Calculated properties

Compound	Case	Functional	Remark	Result
3C polytype of SiC (F-43m) with germanium substituting for 3.12% of the silicon at a dopant density of 1.5×10²¹ cm⁻³	without spin-orbit coupling, periodic arrangement of neutral dopant atoms, undoped bulk r2SCAN cell dimensions	TASK on r2SCAN geometries	not checked against measurements	number of itinerant carriers in the host bands per dopant 0.00
hexagonal 2H-WSe2 (P63/mmc) with W sites 4.17% occupied by Re (6.7×10²⁰ dopants/cm³)	bulk layered crystal, periodic array of neutral dopants, at the undoped r2SCAN+rVV10 lattice, site symmetry mm2, no spin-orbit coupling	LAK on r2SCAN+rVV10 geometries	not checked against measurements; another form is close in energy, and other methods may prefer it; one dopant per cell can't show mixed charge states	number of itinerant carriers in the host bands per dopant 0.00
GaAs (F-43m) with 6.25% of the As atoms replaced by N (1.4×10²¹ cm⁻³)	without spin-orbit coupling, periodic arrangement of neutral dopant atoms, undoped bulk r2SCAN cell dimensions	TASK on r2SCAN geometries	not checked against measurements	number of itinerant carriers in the host bands per dopant 0.00
beryllium-doped R3m InGaZnO4 with a dopant concentration of 3.1×10²¹ cm⁻³ (25% of the zinc sites)	Ga and Zn on separate crystal planes, periodically arranged neutral dopants, cell fixed to the undoped r2SCAN one, spin-orbit interaction omitted	HSE06 on r2SCAN geometries	not checked against measurements	number of itinerant carriers in the host bands per dopant 0.00; theoretical energy gap of the pure host crystal 2.996 eV; theoretical doped-supercell band gap (filled to empty bands, sampled k-points) 3.085 eV
Fd-3m germanium host with silicon impurities at 3.12% occupancy of the Ge site (1.4×10²¹ cm⁻³)	neutral dopants in a periodic supercell, undoped r2SCAN lattice parameters, without SOC, CBM taken at L	LAK on r2SCAN geometries	not checked against measurements	number of itinerant carriers in the host bands per dopant 0.00
Ge (Fd-3m) with Sn on 1.56% of the Ge sites (6.8×10²⁰ cm⁻³)	periodic array of neutral dopants, at the undoped r2SCAN lattice, no spin-orbit coupling, conduction band edge taken at L	LAK on r2SCAN geometries	not checked against measurements	number of itinerant carriers in the host bands per dopant 0.00
Al-doped 4H-SiC (P6₃mc, 1.0×10²¹ cm⁻³, 2.08% of C sites substituted)	uncharged dopants in a regular array, each on a hexagonal site next to 4 silicon atoms, r2SCAN lattice as before doping, 3m symmetry at the dopant, SOC ignored	TASK on r2SCAN geometries	not checked against measurements; another form is close in energy, and other methods may prefer it; one dopant per cell can't show mixed charge states	number of itinerant carriers in the host bands per dopant 0.00
3C polytype of SiC (F-43m) with aluminum substituting for 3.12% of the carbon at a dopant density of 1.5×10²¹ cm⁻³	without spin-orbit coupling, periodic arrangement of neutral dopant atoms, undoped bulk r2SCAN cell dimensions	HSE06 on r2SCAN geometries	not checked against measurements; one dopant per cell can't show mixed charge states	number of itinerant carriers in the host bands per dopant 0.00